DFT results

HgAgTeI [#51]; HSE06+D3; calculated E_gap 2.15 eV
Sn2Cu6K [#123]; DFT (r2SCAN); calculated E_gap 0.00 eV
CaB2H8 [#118]; hybrid DFT (HSE06); calculated E_gap 7.20 eV
LuAuSe2 [Pnma]; hybrid DFT (HSE06); calculated E_gap 2.51 eV